DFT results

## trigonal Ni2Al3 (P-3m1), Ru(Al) center, energetically preferred site among the inequivalent ones
DFT-r2SCAN results
Ru Bader charge: -1.00 e
magnetic moment on the Ru atom: 0 μ_B
relaxation volume ΔV_rel: 0.0 Å^3
minimum Ru-Ni distance: 2.46 angstrom
minimum Ru-Al distance: 2.64 angstrom